First-principles data

At the r2SCAN+rVV10 level, LiTl3Te2 (space group Ibam) shows a DOS(EF) (with SOC) of 0.01 per eV per atom. According to r2SCAN meta-GGA, AsBi₂Hf₄P (space group P3̄m1) has a DOS(EF) (with SOC) of 0.24 per eV per atom.